Calculated properties

r2SCAN+rVV10 predicts that the etch step HCl(g) → Cl (held as an anion, near the surface but with no covalent bond to it) + H (on 1 OH), with the surface's O-H formed, and O-H parted (HCl splitting its H-Cl bond, starting over Al and O) on amorphous Al$_{2}$O$_{3}$ surface with an OH density of 7.2 nm⁻² (periodic surface cell, 1.11 nm² in area) (remark: one patch of a glass that a learned potential made; the surface is metastable, as it has a lower form) has a ZPE contribution to the adsorption energy of the unreacted adsorbed state of 0.06 eV and a zero-point energy correction to the reaction energy, from separated reactants to product of 0.14 eV.

RPBE//rev-vdW-DF2 gives Si$_{2}$H$_{6}$ adsorbed on the (0001) surface of Ru precovered with 3.1 Me-amd per nm² (1.59 nm² cell, Me-amd: N,N'-dimethylacetamidinate) (remark: a rough estimate, and no saddle) a barrier to passage of the molecule through the surface layer, measured from the gas phase of 2.00 eV.

r2SCAN + T-matrix predicts that a Zn atom occupying an In lattice site in bixbyite In$_{2}$O$_{3}$ (In site of C2 symmetry, q = 0, 1 unpaired e⁻) (remark: not checked against measurements; leaves out scattering by the defect's spin or reorientation; the change in the bonds probably reaches beyond the atoms calculated; sensitive to a small gap between the defect's levels) has a lowest phonon scattering resonance frequency (sharp or broad) from phase-shift analysis of 4.8 THz.

r2SCAN+rVV10 gives a Si atom (in C3H9Si; bonded to 3 C, and to O of the surface) of reacted SiMe3F (split into C3H9Si (on O) and F (on Hf)) on clean m-HfO$_{2}$($\bar{1}$11) (areal coverage of 0.76 per square nanometer) (remark: other products may be lower) a shortest Si–C bond of 1.85 Å, a longest Si-C bond distance of 1.88 Å, an adsorbate–substrate bond distance d(Si–O) of 1.67 Å and a height z (z = 0 at the top heavy atom of the adsorbate-free surface) of 1.7 Å.

harmonic transition-state theory on r2SCAN+rVV10//rev-vdW-DF2 predicts that the reaction Al(N(CH3)2)2(iPr-amd)* → Al(N(CH3)2)(iPr-amd)* + N(CH3)2* on Al/Cu-terminated θ-CuAl2(101) (iPr-amd: N,N'-diisopropylacetamidinate) (remark: the same calculation in rev-vdW-DF2 missed its lab check on barriers) has a log10 of the rate constant of the forward reaction in s⁻¹ at 200 °C of 11.9, a log10 of the rate constant of the forward reaction in s⁻¹ at 300 °C of 12.1, a log10 of the rate constant of the forward reaction in s⁻¹ at 400 °C of 12.2, a log10 of the backward rate constant in site⁻¹ s⁻¹ at 300 °C and unit coverages of 3.0 and a log10 of the reaction probability per incident gas molecule at 300 °C of 0.0.

r2SCAN on r2SCAN+rVV10 geometries gives reacted MgCp2 (turned into C10H10ClMg (with Cl from the slab, on Cl and Si)) on Cl-terminated Si$_{0.5}$Ge$_{0.5}$(100)-(2×1) (one Cl per dimer atom) (areal coverage of 0.82 per square nanometer) (remark: one random arrangement of the alloy; other products may be lower) a change in vacuum level on adsorption (after minus before) of -0.39 eV.

r2SCAN+rVV10 predicts that the reaction ZnEt* → Zn* + Et* (further dissociation; following ZnEt2 → ZnEt* + Et*; the grafted Zn is bonded to one O of the surface) on bare monoclinic ZrO2(-111) (1.33 nm² cell) (remark: the saddle may be that of another motion) has a zero-point vibrational energy correction to the barrier height of -0.04 eV.

PBEsol on rescaled r2SCAN geometries gives a free-standing 0.21 nm thick (100) film of Mo2N in I41/amd (1 atomic layer) a largest atomic moment, m$_{max}$ of 1.52 Bohr magnetons, a min. on-site moment μ$_{min}$ (negative if antiparallel to μ$_{max}$) of -1.52 Bohr magnetons and a net magnetic moment per 6-atom cell (sum of atomic moments) of 0.00 Bohr magnetons.